DFT results

r2SCAN+rVV10 gives Bi$_{2}$SeS$_{2}$ (Pnma) a ρ of 7.00 g/cm3, an energy relative to the most stable decomposition products of 13 meV/atom and a cohesive energy of 3.23 eV per atom.
DFT (r2SCAN) gives ScMgB4 (P6/mmm) a ρ of 3.17 g/cm3, an energy relative to the most stable decomposition products of 6 meV/atom, a cohesive energy of 5.62 eV per atom and a total DOS at the Fermi energy of 0.15 per eV per atom.